Simulation summary

PBEsol predicts that tetragonal bismuth manganite (P4mm) has a N(E) within ~0.2 eV of E<sub>F</sub> of 0.202 states/eV per atom, a spin polarisation of the electronic states near the Fermi level of 27.61 % and a max. atomic spin moment m<sub>s</sub> of 3.490 Bohr magnetons. When BiMnO3 (monoclinic perovskite, C2) is measured, the ordered moment is 3.2 μB (for Mn, 20 K, neutron powder diffraction). SCAN gives rhombohedral Si<sub>2</sub>CGe (R3m) a N(E) within ~0.2 eV of E<sub>F</sub> of 0.192 states/eV per atom.